DFT results

r2SCAN+rVV10 run on C₁₀H₈CuN₂O₆PV (P1̄, #2) finished: mean atomic volume = 10.4 Å^3/atom
r2SCAN with spin–orbit coupling run on KGeBr₃ (P2₁/m, #11) finished: r²SCAN bandgap including SOC = 3.28 eV